Calculations on the reaction [C4H10O3P]* + Mo(CO)6 → [C4H10O3P]Mo(CO)5* + CO at a full inhibitor layer of butylphosphonic acid (bound by BuPO3H2 + OH* → PC4H10O3* + H2O; 3.4 per nm²), less one molecule per cell, on amorphous SiO2 with 4.1 OH/nm² (lateral cell area: 1.45 nm²) with r2SCAN+rVV10 (remark: not checked against measurements; one patch of a glass that a learned potential made; the separated products may be too high; the slab has a lower form) yield a reaction energy from the separated reactants to the separated products of 0.08 eV. With r2SCAN+rVV10, we obtain for the reaction MoF6 → MoF5* + F* on O-precovered W(110) (θ = 0.5 ML, threefold hollows, 2×1 structure) (lateral cell area: 1.13 nm²) (remark: not checked against measurements; other bonds change too) a reaction energy with the products still adsorbed, referenced to the separated reactants of -2.09 eV. Calculations on the dissociation of adsorbed CH3C(CH2)C(C)CH2 into adsorbed CH2C(C)C(CH2)CH2 and H on Ru(10-15) with rev-vdW-DF2 (remark: not checked against measurements) yield a ΔrE for separately adsorbed species of -0.06 eV. Calculations on the bond scission step c-[C(CCO)CCHCHCH]* → c-[C(C)CCHCHCH]* + CO* on Rh(211) with optB88-vdW//rev-vdW-DF2 (remark: not checked against measurements) yield a ΔrE for separately adsorbed species of -0.70 eV.